{"compound": "intermetallic Fe₂CoAu", "space_group": "Pmmm", "method": "EAM (force field)", "lowest zone-center optical phonon frequency (negative if imaginary) [cm⁻¹]": 83.94}
{"compound": "TiPdSi₂ (titanium palladium silicide)", "space_group": "P2₁/m", "method": "PET-OMAD-S (machine-learned potential)", "remark": "doubtful: it relaxed to a cell whose proportions differ from the given one's by over 8%", "lowest zone-center optical phonon frequency (negative if imaginary) [cm⁻¹]": 74.65}
{"compound": "MgGeN₂", "space_group": "R3m", "method": "PBEsol", "lowest zone-center optical phonon frequency (negative if imaginary) [cm⁻¹]": 150.8}
{"compound": "HfTaC₂ (hafnium tantalum carbide)", "space_group": "P4/mmm", "method": "PBEsol", "lowest zone-center optical phonon frequency (negative if imaginary) [cm⁻¹]": 163.0}